First-principles data

C$_{46}$H$_{54}$Si$_{2}$ (P$\bar{1}$) / DD-RSH-CAM / computed band gap 2.6 eV